{"compound": "ordered Ti1.5Hf0.5In", "space_group": "#123", "method": "PET-MAD-S 1.6 (machine-learned potential)", "E_form [eV/atom]": -0.1}
{"compound": "AuNbTiMn", "space_group": "#99", "method": "PET-OMat-S (machine-learned potential)", "E_form [eV/atom]": -0.2}
{"compound": "Zr2Hf2CN3", "space_group": "#65", "method": "MACE-MPA-0 (machine-learned potential)", "E_form [eV/atom]": -1.6}
{"compound": "ordered Mg0.5Cd0.5SiP2", "space_group": "#82", "system": "+1.2% biaxial strain in the (001) plane", "method": "r2SCAN meta-GGA", "atomic volume [Å³ per atom]": 21}
{"compound": "Zn2AgBO4", "space_group": "#121", "method": "DFT (PBEsol)", "incompressibility [GPa]": 162}
{"compound": "LaCuP2", "space_group": "I-4m2", "method": "DFT-LDA", "remark": "without LO-TO splitting", "highest-frequency Γ mode without LO–TO splitting [1/cm]": 435}
{"compound": "Sn2Au4SbBi", "space_group": "#139", "method": "rMS-RPBEl", "remark": "doubtful", "electronic DOS in a window of about ±0.2 eV centered on the Fermi energy [states/eV per atom]": 0.518}
{"compound": "ZnIrBa2N", "space_group": "#123", "method": "DFT-LDA", "softest optical mode frequency at q = 0 (negative if unstable) [1/cm]": 29.36}
{"compound": "Hf2SnSSe5", "space_group": "Cm", "system": "+1% uniaxial strain along [010]", "method": "PET-OMat-S+D3(BJ) (machine-learned potential)", "atomic volume [Å³ per atom]": 25}
{"compound": "Pb4SSe3", "space_group": "R-3m", "method": "r2SCAN meta-GGA", "E_form [eV/atom]": -0.7}
{"compound": "AlB4P3As2", "space_group": "#160", "system": "at 6 GPa", "method": "GFN1-xTB (tight binding)", "softest optical mode frequency at q = 0 (negative if unstable) [1/cm]": 25.12}
{"compound": "ordered CuIn0.5Al0.5TeSe", "space_group": "#1", "method": "HSE06 hybrid DFT", "E_form [eV/atom]": -0.6}
{"compound": "AgAuPdY", "space_group": "#119", "method": "DFT (PBEsol)", "second-order elastic constant C13 [GPa]": 106.6, "second-order elastic constant C33 [GPa]": 183.4, "second-order elastic constant C44 [GPa]": 57.20, "free-carrier plasma energy averaged over all directions [eV]": 4.551, "intraband plasma frequency ω_p (E ∥ ab) [eV]": 4.762, "intraband plasma frequency ω_p (E ∥ c) [eV]": 4.098}
{"compound": "GaAl4N2As3", "space_group": "R3m", "method": "OFR2", "calculated electronic band gap [eV]": 0.0}
{"compound": "AlIn6Sb7", "space_group": "#119", "method": "r2SCAN meta-GGA", "ρ [g/cm3]": 5.419, "mean distance to the closest neighbouring atom [angstrom]": 2.806, "unit-cell parameter a [angstrom]": 4.599, "c [angstrom]": 45.43, "average Sb-site bond length (4 nearest neighbors) [angstrom]": 2.815}
{"compound": "ordered Mg0.5Zn0.5Te0.25S0.75", "space_group": "#8", "method": "HSE06 hybrid DFT", "calculated minimum vertical band gap [eV]": 2.159}
{"compound": "Ga3AlNAs3", "space_group": "Pm", "method": "PET-MAD-S 1.6 (machine-learned potential)", "E_form [eV/atom]": -0.4}
{"compound": "SrPbWO6", "space_group": "P312", "method": "r2SCAN meta-GGA", "remark": "without LO-TO splitting", "highest-frequency Γ mode without LO–TO splitting [1/cm]": 767}
{"compound": "SnNb2", "space_group": "#65", "method": "r2SCAN meta-GGA", "remark": "without LO-TO splitting", "highest-frequency Γ mode without LO–TO splitting [1/cm]": 248}
{"compound": "V3AgCu", "space_group": "I4mm", "method": "PET-OMat-S (machine-learned potential)", "atomic volume [Å³ per atom]": 14}
{"compound": "RuTi5", "space_group": "#65", "method": "CHGNet 0.3.0 (machine-learned potential)", "remark": "doubtful: it relaxed to a cell whose proportions differ from the given one's by over 8%", "softest optical mode frequency at q = 0 (negative if unstable) [1/cm]": -64.80}
{"compound": "ordered Hf0.5Zr0.5RuSb", "space_group": "#115", "method": "PET-OMAD-S (machine-learned potential)", "E_form [eV/atom]": -0.6}
{"compound": "AgCu7", "space_group": "#225", "method": "GFN1-xTB (tight binding)", "atomic volume [Å³ per atom]": 15}
{"compound": "Ga6PAs4Sb", "space_group": "#156", "method": "r2SCAN meta-GGA", "unit-cell parameter a [angstrom]": 4.023, "c [angstrom]": 19.94, "ρ [g/cm3]": 5.173, "mean distance to the closest neighbouring atom [angstrom]": 2.452}
{"compound": "cubic diamond (C)", "system": "-1.5% biaxial strain in the (110) plane", "method": "HSE06 hybrid DFT", "calculated minimum vertical band gap [eV]": 6.784, "expt.": "unstrained C (diamond, Fd-3m): smallest direct gap = 7.2 eV (298 K)"}
{"compound": "ordered Mg0.2Zn0.8O", "space_group": "#139", "system": "+1.5% biaxial strain in the (100) plane", "method": "DFT (PBEsol)", "atomic volume [Å³ per atom]": 10}
{"compound": "B2AsSb", "space_group": "#160", "system": "+3% uniaxial strain along [1-100]", "method": "DFT (PBEsol)", "atomic volume [Å³ per atom]": 16}
{"compound": "Ba3ZrSnPbO9", "space_group": "P3m1", "method": "DFT (PBEsol)", "incompressibility [GPa]": 145}
{"compound": "Si5C3", "space_group": "#121", "method": "non-SCC DFTB (tight binding)", "atomic volume [Å³ per atom]": 14}
{"compound": "Zn2Cs", "space_group": "#74", "system": "on the lattice of CsHg2", "method": "PET-OMat-S (machine-learned potential)", "remark": "doubtful: it relaxed to a cell whose proportions differ from the given one's by over 8%", "softest optical mode frequency at q = 0 (negative if unstable) [1/cm]": 23.89}
{"compound": "YKS2", "space_group": "#166", "method": "DFT (PBEsol)", "remark": "without LO-TO splitting", "highest-frequency Γ mode without LO–TO splitting [1/cm]": 269}
{"compound": "rock-salt ZrC", "space_group": "Fm-3m", "system": "+3% biaxial strain in the (110) plane, other dimensions held", "method": "WC", "electronic DOS in a window of about ±0.2 eV centered on the Fermi energy [states/eV per atom]": 0.161, "average band velocity magnitude at E_F [10⁵ m/s]": 5.416}